First-principles data

B4C [Cm], at 600 K by r2SCAN → third- to second-order force ratio F$_{3}$/F$_{2}$ in percent at classical thermal displacements 16, four-phonon scattering as a percentage of all scattering of heat-carrying phonons 3, percent of lattice heat conduction due to interband phonon tunneling 2
half-Heusler TiRhSb [F-43m], at 300 K by r2SCAN → third- to second-order force ratio F$_{3}$/F$_{2}$ in percent at classical thermal displacements 14, four-phonon scattering as a percentage of all scattering of heat-carrying phonons 4, percent of lattice heat conduction due to interband phonon tunneling 0.00
CaSn$_{4}$Te$_{5}$ [Immm], at 300 K by r2SCAN+rVV10 → third- to second-order force ratio F$_{3}$/F$_{2}$ in percent at classical thermal displacements 26, four-phonon scattering as a percentage of all scattering of heat-carrying phonons 28, percent of lattice heat conduction due to interband phonon tunneling 27
beta-GaS, at 600 K by r2SCAN+rVV10 → third- to second-order force ratio F$_{3}$/F$_{2}$ in percent at classical thermal displacements 23, four-phonon scattering as a percentage of all scattering of heat-carrying phonons 20, percent of lattice heat conduction due to interband phonon tunneling 1
BiScTe$_{3}$ [R3m], at 300 K by r2SCAN+rVV10 → third- to second-order force ratio F$_{3}$/F$_{2}$ in percent at classical thermal displacements 20, four-phonon scattering as a percentage of all scattering of heat-carrying phonons 8, percent of lattice heat conduction due to interband phonon tunneling 2
Ho2O2(CN2) [P-3m1], at 300 K by r2SCAN → third- to second-order force ratio F$_{3}$/F$_{2}$ in percent at classical thermal displacements 16, four-phonon scattering as a percentage of all scattering of heat-carrying phonons 12, percent of lattice heat conduction due to interband phonon tunneling 2
HfVO$_{4}$ [P2/c], at 300 K by r2SCAN+U → third- to second-order force ratio F$_{3}$/F$_{2}$ in percent at classical thermal displacements 12, four-phonon scattering as a percentage of all scattering of heat-carrying phonons 4, percent of lattice heat conduction due to interband phonon tunneling 5
Hf$_{3}$Te$_{2}$ [I4/mmm], at 600 K by r2SCAN+rVV10 → third- to second-order force ratio F$_{3}$/F$_{2}$ in percent at classical thermal displacements 21, four-phonon scattering as a percentage of all scattering of heat-carrying phonons 8, percent of lattice heat conduction due to interband phonon tunneling 2
NaAcS2 [I41/amd], at 300 K by r2SCAN+rVV10 → third- to second-order force ratio F$_{3}$/F$_{2}$ in percent at classical thermal displacements 19, four-phonon scattering as a percentage of all scattering of heat-carrying phonons 24, percent of lattice heat conduction due to interband phonon tunneling 7
α-GaO(OH) [Pnma], at 300 K by r2SCAN → third- to second-order force ratio F$_{3}$/F$_{2}$ in percent at classical thermal displacements 16, four-phonon scattering as a percentage of all scattering of heat-carrying phonons 4, percent of lattice heat conduction due to interband phonon tunneling 3
InRhF6 [R-3], at 600 K by r2SCAN → third- to second-order force ratio F$_{3}$/F$_{2}$ in percent at classical thermal displacements 25, four-phonon scattering as a percentage of all scattering of heat-carrying phonons 19, percent of lattice heat conduction due to interband phonon tunneling 11
Mg$_{30}$CdZnO$_{32}$ [P4/mmm], at 600 K by r2SCAN → third- to second-order force ratio F$_{3}$/F$_{2}$ in percent at classical thermal displacements 18, four-phonon scattering as a percentage of all scattering of heat-carrying phonons 8